First-principles data

r²SCAN+rVV10 gives LaMg8Sb6 in R-3 an average net Bader charge per La atom of 1.51 e, an average net Bader charge per Mg atom of 1.54 e and an average net Bader charge per Sb atom of -2.30 e.
r2SCAN gives Ba3Pd4Ge4 in Immm an absorption cross section per particle volume (C_abs/V) for a small sphere immersed in water, 400 to 700 nm of 28 μm²/μm³ and an absorption cross section per particle volume (C_abs/V) for a small sphere immersed in water, 700 to 1350 nm of 7.5 μm²/μm³.
r²SCAN+rVV10 predicts that Rb2LiCaBr5 in Cmc21 has an energy above the convex hull of 9 meV atom⁻¹, an E_coh of 3.49 eV atom⁻¹ and a ρ of 3.53 g/cc.
r²SCAN+rVV10 predicts that Rb2CaCdAs2 in P-4m2 has a principal component of the electric field gradient at the rubidium site of -0.98 ×10²¹ V/m², a (V_xx − V_yy)/V_zz at the Rb site of 0.28, a magnitude of e²qQ/h at the Rb site of 3.17 MHz, a highest Rb NQR frequency of 1.60 MHz, a principal component of the electric field gradient at the calcium site of 0.76 ×10²¹ V/m² and a (V_xx − V_yy)/V_zz at the Ca site of 0.00.
HSE06 predicts that FrBrCl3 in P1 has a calculated band gap of 3.58 eV.
r2SCAN gives Ti2Co2In in Cmmm a Ti 3d electron count per atom (filled states) of 2.9, an E_F-referenced center of mass of the occupied Ti 3d partial DOS of -2.02 eV, a Co 3d electron count per atom (filled states) of 7.9, an E_F-referenced center of mass of the occupied Co 3d partial DOS of -2.05 eV, an In 5s electron count per atom (filled states) of 1.2 and an E_F-referenced center of mass of the occupied In 5s partial DOS of -5.94 eV.
r2SCAN predicts that Mg4GaSn in C2/m has a Ga 4s electron count per atom (filled states) of 1.7, an E_F-referenced center of mass of the occupied Ga 4s partial DOS of -5.94 eV, a Ga 4p electron count per atom (filled states) of 3.1, an E_F-referenced center of mass of the occupied Ga 4p partial DOS of -2.91 eV, a Sn 5s electron count per atom (filled states) of 1.7 and an E_F-referenced center of mass of the occupied Sn 5s partial DOS of -7.52 eV.
r2SCAN gives Nb2GaB in P63/mmc an Im ε_inter at ħω = 0.5 eV of 33, an Im ε_inter at ħω = 0.75 eV of 31, an Im ε_inter at ħω = 1 eV of 28, an Im ε_inter at ħω = 1.25 eV of 25, an Im ε_inter at ħω = 1.5 eV of 21 and an Im ε_inter at ħω = 2 eV of 17.
r2SCAN predicts that AgAu5Si in P4/mmm has a formation energy of -0.04 eV atom⁻¹.
r2SCAN gives TaNbIr2 in P4/mmm a L* of 78, an a* coordinate in CIELAB color space of -3, a CIELAB b* of -6 and a chroma C* of 6.
r²SCAN+rVV10 predicts that BaCa3Pt in P-1 has an average net Bader charge per Ba atom of 0.74 e, an average net Bader charge per Ca atom of 0.75 e and an average net Bader charge per Pt atom of -2.98 e.
r²SCAN + SOC predicts that Pb5(AsO4)3Cl in P63/m has an E_g (r2SCAN+SOC) of 3.24 eV.
r2SCAN predicts that Sr2Pd4Sn3 in Cmce has an atomic volume of 21.9 A^3/atom.
r²SCAN+U predicts that Mn3Ti3Te2O16 in Cm has a Te 5p electron count per atom (filled states) of 1.2, a VBM-referenced center of mass of the occupied Te 5p partial DOS of -7.30 eV, an O 2p electron count per atom (filled states) of 5.0 and a VBM-referenced center of mass of the occupied O 2p partial DOS of -4.27 eV.
r2SCAN predicts that Mg3NiPd2In3 in P-62m has a closest Ni–In contact distance of 2.62 Å, a closest Pd–In contact distance of 2.79 Å and a closest Mg–Pd contact distance of 2.85 Å.
r2SCAN gives Pd7InSe2 in I4/mmm a Se 4p electron count per atom (filled states) of 4.3 and an E_F-referenced center of mass of the occupied Se 4p partial DOS of -5.45 eV.